Calculated properties

Si vacancy with added H near the interface of nitrided SiO2 on 4H-SiC(11-20), 2.2 Å from interface 1, 4H-SiC side / TASK (remark: one site in one model; the passivant doesn't stay bonded at the defect; the defect moves or rebonds away from this site; includes a wider rearrangement of the stack; its rebonding leaves an atom further out short of a bond; its depth differs with its charge; the same calculation in HSE06 missed its lab check) / thermodynamic transition level ε(+3/+2) relative to the 4H-SiC valence band maximum 0.16 eV